First-principles data

TiTaC2 (R3m) by PBE => formation energy -0.2 eV per atom
half-Heusler TiFeTe by PBE => electron effective mass 0.69 electron masses
TaNbS2Se2, sheet by PBE => lattice constant a 3.407 Å, lattice constant b 5.927 Å, mean distance to the nearest neighbour 2.514 Å, height between the outermost atoms 3.329 Å
GaAlAs2 (Cm) by MACE-MPA-0+D3(BJ) (machine-learned potential) => formation energy -0.4 eV per atom
Ruddlesden–Popper Li2SrNb2O7 (I4/mmm), uniaxial strain ∥ [001]: +0.5% by PBE => calculated band gap 1.6 eV
CoRu3GeSi3 (Pm) by PET-OMat-S (machine-learned potential) => bulk modulus 196 GPa
CoNiSi2 (Pmn2_1), +2% (001) biaxial strain by LDA => volume 12 Å³ per atom
KCuBrI (R3m), under an applied pressure of 1.5 GPa by PBE => volume 29 Å³ per atom
CdZn6Se3Te4 (R3m), +1% (0001) biaxial strain by Stillinger-Weber (force field) => energy relative to the unstrained cell 1.908 meV/atom, mean in-plane stress, positive in tension 1.123 GPa
SnZrSe2Te2, sheet by r2SCAN (remark: doubtful) => work function 5.7 eV
In5Ga3Te3Se5 (Cm), -1% uniaxial strain along [010] by SevenNet-l3i5+D3(BJ) (machine-learned potential) => volume 30 Å³ per atom
HfTi2O6 (C222) by PBE => electron effective mass 1.29 electron masses
Ti7C3N4 (I4mm), under an applied pressure of 3 GPa by PBEsol => density of states within about 0.4 eV of the Fermi level 0.313 states/eV per atom
IrIn (Pm-3m), +3% (001) biaxial strain by AM05 => volume 17 Å³ per atom
WMoAgAl5 (P4/mmm) by LDA => volume 15 Å³ per atom
Sn2Pt2S7Se (P3m1), -0.75% (0001) biaxial strain by PBE+D3(BJ) => strain normal to the (0001) plane 1.071 %
AuInSeTe (R3m) by MACE-MPA-0 (machine-learned potential) => volume 33 Å³ per atom
perovskite-type RbNbO3 (Amm2) by PBE0@PBE => calculated band gap 4.7 eV
PtMoSe4, nanosheet by LDA+SOC => density of states within about 0.2 eV of the Fermi level 0.780 states/eV per atom
Cu2Cr2PAs (P4mm), +5.4% shear strain between [110] and [001] by revTPSS => magnetic moment 0.0 μB per atom
Eu3Ge2Si3 (P-62c) by PBE+U => largest spin moment on one atom 6.720 μB
InBSb2 (P-4m2) by HSE06 => calculated band gap 0.0 eV
Y6ScGaN8 (P2/m), +2.4% (001) biaxial strain by PBEsol => lattice constant a 6.006 Å, lattice constant b 3.428 Å, lattice constant c 10.89 Å, density 5.712 g/cm³, mean distance to the nearest neighbour 2.364 Å, shortest distance from N to its first shell of neighbours 2.280 Å
Ag2GeO3 (Cmc2_1), same cell size and shape as Na2GeO3 by PBE (remark: doubtful) => density of states within about 0.4 eV of the Fermi level 0.071 states/eV per atom